The (110) surface of Ta-Mn compound TaMn (Pm-3m, No. 221) (10.7 Å thin film) was studied in optB88-vdW, where its work function equals 4.43 eV.
Within PBEsol, the (001) surface of ReSeTe (F-43m) (10.2 Å film) is found to have a work function of 4.60 eV.
Within PBEsol, the (001) surface of scandium platinum germanide ScPtGe (Pnma, No. 62) (14.8 Å thin film) is found to have a work function of 3.55 eV.
Within r2SCAN+SOC, the (110) surface of Pd2InAl (P4/mmm) (4.3 Å film) (remark: doubtful) is found to have a work function of 4.62 eV.